* GaP: PBEsol+SOC theoretical VBM–CBM gap 1.45 eV; vs expt.: band gap 2.25 eV (zincblende, indirect)
* GeScSbSe4, sheet, two layers, turned 180°, Se over Se: HSEsol (remark: doubtful: the gap is so narrow that the bands may be crossed or inverted) theoretical VBM–CBM gap 0.10 eV
* HfSe2, sheet, two layers, turned 180°, Se over Se: HSE06+D3(BJ)-ATM theoretical VBM–CBM gap 1.04 eV
* GeBiSbS4, sheet, two layers, turned 180°, S over a deeper S: rev-vdW-DF2 theoretical VBM–CBM gap 0.00 eV
* antiperovskite Ti3InC (Pm-3m): GGA-PBEsol theoretical VBM–CBM gap 0.00 eV
* MgZnPI (Pm), 1 + 1 superlattice: GGA-PBEsol theoretical VBM–CBM gap 0.71 eV
* NaLiClI (R3m): PBEsol0 theoretical VBM–CBM gap 4.91 eV
* GeSe2, 2D form, two layers, turned 180°, Se over a deeper Se: LDA (VWN)+SOC theoretical VBM–CBM gap 0.00 eV
* PbBi2Te4, sheet, two layers, parallel, Te over Bi: HSE theoretical VBM–CBM gap 1.14 eV
* ordered CdSe0.5Te0.5 (P3m1): HSE06@PBE theoretical VBM–CBM gap 0.83 eV
* Si: LAK theoretical VBM–CBM gap 1.18 eV; vs expt.: band gap 1.12 eV (cubic, 298 K)
* MoTe2, 2D form, two layers, turned 180°, Te over Mo: rev-vdW-DF2 theoretical VBM–CBM gap 0.95 eV
* In3AlAs2P2 (Pmm2), 2 + 2 superlattice: r2SCAN+D4 theoretical VBM–CBM gap 0.83 eV
* ordered Na0.5Li0.5Se (P63/mmc): GW (G0W0@PBE) theoretical VBM–CBM gap 1.28 eV
* ZrClF (P63/mmc): GGA-PBE theoretical VBM–CBM gap 0.00 eV
* HfSiO4 (Cmmm): PBE0@PBE theoretical VBM–CBM gap 4.51 eV; vs expt.: HfSiO4 (amorphous): band gap 6.0 eV
* Re2SSeTe2 (P3m1): rev-vdW-DF2 theoretical VBM–CBM gap 0.00 eV
* ZrS2 (P-3m1): PBE0@PBE (remark: doubtful: the step to a band edge, which was taken from another method's bands, may not hold here) theoretical VBM–CBM gap 2.24 eV; vs expt.: band gap 1.68 eV (n-type)
* ZrTiCl8 (P2), 1 + 1 superlattice: vdW-DF-cx theoretical VBM–CBM gap 2.40 eV
* ordered In0.5Ga0.5Se, 2D form, two layers, turned 180°, Se over Se: DFT-LDA theoretical VBM–CBM gap 1.03 eV
* AgAlTe2 (P3m1): HSE theoretical VBM–CBM gap 0.00 eV; vs expt.: AgAlTe2 (chalcopyrite, I-42d): band gap 2.35 eV
* Pt6SbAs (I4mm), 1 + 1 superlattice: GGA-PBEsol theoretical VBM–CBM gap 0.00 eV
* HfTiSe2TeS (P3m1), 1 + 1 superlattice: HSE theoretical VBM–CBM gap 0.00 eV
* In2MnNi (P4/mmm): PBE+D2 theoretical VBM–CBM gap 0.00 eV